Simulation summary

compound, space group, case, theory, remark, result
Ga2C, P-1, -, r2SCAN, -, theoretical density 4.97 g cm⁻³; energy above the lowest-energy combination of other phases 57 meV atom⁻¹; cohesive energy 4.37 eV per atom; N(EF) 0.15 per eV per atom
AgSbSe, P-1, (1-11) surface, r²SCAN+rVV10, -, work function Φ 4.8 eV
orthorhombic SnGeO4, Pbcn, -, r²SCAN+rVV10, -, computed energy gap 2.2 eV
Fe4Ni2Pt, P4/mmm, -, r2SCAN, -, volume 12 Å³ per atom
SrFeAlTiN2, P21/m, (110) surface, PBEsol, -, work function Φ 3.5 eV
YCuCdAs2, P3m1, -, r²SCAN+U, -, computed energy gap 0.2 eV
orthorhombic intermetallic Ta3FeRu4, Pbam, "double counting: fixed, bands: r2scan, kelvin: 600", r²SCAN+DMFT at 600 K with a fixed double counting, -, magnetic-ion contribution to the states at the poorer edge of the DMFT gap (0 if there is no gap or a wide band sets it) 0.00 %
tetragonal barium magnesium telluride (BaMgTe2), I-42d, -, HSE06, -, ΔHf -1.4 eV per atom
monoclinic Cr(BF4)F, C2/c, -, r²SCAN+U, -, volume 14 Å³ per atom
cubic intermetallic SrHgSn (110) surface, F-43m, -, r²SCAN+rVV10, -, work function Φ 3.6 eV
tetragonal intermetallic ScCo2Pt, P4mm, -, r2SCAN, the magnetic order is undecided, net magnetic moment μ 0.9 Bohr magnetons per atom
monoclinic argentic oxide, -, -, r2SCAN, -, rigidity modulus 20 GPa; elastic modulus 55 GPa
monoclinic copper niobium telluride (CuNb2Te4), Pm, -, r2SCAN, -, ΔHf -0.4 eV per atom
Sc4CoRu7Sb4, P-43m, -, r2SCAN, -, theoretical density 9.37 g cm⁻³; energy above the lowest-energy combination of other phases 37 meV atom⁻¹; cohesive energy 5.30 eV per atom; N(EF) 0.14 per eV per atom
VWCu2, P-1, -, r2SCAN, -, computed energy gap 0.0 eV
trigonal vanadium(IV) telluride, P-3m1, -, r2SCAN, -, magnetization μ_0M (r2SCAN) 0.00 T